## CdPb4Se5 [I4/mmm], +1% biaxial strain in the (110) plane
PBEsol results
volume: 27.8 Å³ per atom

## Sr₄Ag₄AsPBi₂ [P3m1, #156]
r2SCAN results
volume: 27.3 Å³ per atom